* α-cristobalite SiO2(101) slab with 4.9 single Si–OH groups per square nanometer of surface, reaction O-BEt2* + NH3 → O-BEt(NH2)* + C2H6 (co-reactant's ligand exchange; following O-H* + BEt3 → O-BEt2* + C2H6; the grafted B is bonded to one O of the surface), simulation cell of area 1.63 nm²: transition-state theory on r²SCAN+rVV10 (remark: this method missed its lab check on barriers) log10 of the first-order rate constant in s⁻¹ for barrier crossing from the adsorbed state at 300 °C 0.0, log10 of the first-order rate constant in s⁻¹ for barrier crossing from the adsorbed state at 400 °C 1.8
* Ge(100)-(2×1), with one H on each dimer atom, reaction Ge-H* + MgCp2 → Ge-Mg(C5H5)* + CpH (ligand exchange on a hydrogen-ended surface), 1.28 nm² cell: transition-state theory on r²SCAN+rVV10 (remark: not checked against measurements) log₁₀ of the first-order rate constant for reaction from the adsorbed state, in s⁻¹, at 100 °C -0.5, log₁₀ of the first-order rate constant for reaction from the adsorbed state, in s⁻¹, at 200 °C 2.4, log₁₀ of the first-order rate constant for reaction from the adsorbed state, in s⁻¹, at 300 °C 4.2, log₁₀ of the first-order rate constant for reaction from the adsorbed state, in s⁻¹, at 400 °C 5.5
* NH2/NH-terminated β-Si3N4(0001) (6.0 and 6.0 nm⁻², respectively), reaction N-H* + N-Ti(OiPr)3* → (N)2Ti(OiPr)2* + iPrOH (later ligand exchange; following N-H* + Ti(OiPr)4 → N-Ti(OiPr)3* + iPrOH; the grafted Ti is bonded to one NH of the surface), simulation cell of area 1.50 nm²: transition-state theory on HSE06-D3(BJ)//r²SCAN+rVV10 (remark: r2SCAN+rVV10 missed its lab check on barriers; may be largely strain; the products lie above the transition state) decimal log of the per-second rate constant for surmounting the reaction barrier at 100 °C -3.1, decimal log of the per-second rate constant for surmounting the reaction barrier at 200 °C 0.2, decimal log of the per-second rate constant for surmounting the reaction barrier at 300 °C 2.2, decimal log of the per-second rate constant for surmounting the reaction barrier at 400 °C 3.7
* otherwise hydrogen-covered, 2×1-reconstructed (001) surface of silicon, reaction GeH3SiH3(g) → GeH2SiH3* + H* (dissociative adsorption) at the two atoms of one dimer (bare Si and bare Si), simulation cell of area 2.36 nm²: transition-state theory on HSE06-D3(BJ)//r²SCAN+rVV10 (remark: r2SCAN+rVV10 missed its lab check on barriers) log10 of the first-order rate constant in s⁻¹ for barrier crossing from the adsorbed state at 800 °C 11.4, log10 of the first-order rate constant in s⁻¹ for barrier crossing from the adsorbed state at 1000 °C 11.6
* Cl-terminated Si0.5Ge0.5(100)-(2×1) with one Cl per dimer atom, etch step (*Si)SiCl3 → *SiCl + SiCl2(g) (SiCl2 leaving; once the site has reacted with 2 Cl2), reacting Si with initial Si–Cl 2.05, 2.05, 2.06 Å and Si–Si 2.46 Å, 2.06 Å and 2.46 Å bonds cleaved, 1.22 nm² supercell: transition-state theory on HSE06-D3(BJ)//r²SCAN+rVV10 (remark: r2SCAN+rVV10 missed its lab check on barriers; includes the strain of a crowded layer; one random arrangement of the alloy; the products lie above the transition state) log (base 10) of the elementary rate constant for barrier crossing, in 1/s, at a temperature of 25 °C -0.4, log (base 10) of the elementary rate constant for barrier crossing, in 1/s, at a temperature of 250 °C 5.4, log (base 10) of the elementary rate constant for barrier crossing, in 1/s, at a temperature of 600 °C 8.5